| Compound | Space group | Method | Result |
|---|---|---|---|
| orthorhombic Ni₃Pr₂Ge₅ | No. 72 | DFT-r2SCAN | density 7.89 g/cc; ΔE vs. competing phases 12 meV atom⁻¹; total DOS at the Fermi energy 0.30 per eV per atom |
| orthorhombic NiMg₂Nd | No. 63 | DFT-r2SCAN | density 4.59 g/cc; ΔE vs. competing phases 35 meV atom⁻¹; total DOS at the Fermi energy 0.55 per eV per atom |
| Rh2MnPb | Fm-3m | DFT-r2SCAN | density 12.10 g/cc; ΔE vs. competing phases 0 meV atom⁻¹; cohesive energy (E_coh) 4.52 eV/atom; total DOS at the Fermi energy 0.32 per eV per atom |
| rhombohedral PtRu₄Ti₃Ge₂ | No. 166 | DFT-r2SCAN | density 10.36 g/cc; ΔE vs. competing phases 140 meV atom⁻¹; cohesive energy (E_coh) 5.95 eV/atom; total DOS at the Fermi energy 0.59 per eV per atom |
| rhombohedral Au₃K₃As₂ | No. 166 | r²SCAN+rVV10 | density 6.66 g/cc; ΔE vs. competing phases -53 meV atom⁻¹; cohesive energy (E_coh) 3.08 eV/atom |
| cubic lithium persulfide | No. 225 | DFT-PBE | density 2.06 g/cc; ΔE vs. competing phases 491 meV atom⁻¹; cohesive energy (E_coh) 2.86 eV/atom; total DOS at the Fermi energy 0.94 per eV per atom |
| LiAgF6 | P-31c | r²SCAN+rVV10 | density 3.79 g/cc; ΔE vs. competing phases 32 meV atom⁻¹; cohesive energy (E_coh) 2.71 eV/atom |
| monoclinic SnAl₂Se₄ | No. 5 | vdW-DF-cx | density 4.42 g/cc; ΔE vs. competing phases 90 meV atom⁻¹ |